First-principles data

| crystal | system | method | remark | infrared band strength per cell for out-of-plane polarisation [km/mol] |
|---|---|---|---|---|
| otherwise H-covered Si(001)-2×1, with its top layer of Ge | band of the scissor of BH2 bonded to two Ge (one mode per cell) at the reacting site after the step B2H6(g) → BH3* + BH3(g) (at the two atoms of one dimer (bare Ge and bare Ge)), cell area 2.4 nm² | r2SCAN+rVV10 | not checked against measurements; this method's intensities are noisy on Si and Ge, and weak ones by twofold or more; the product may have lower forms | 23 |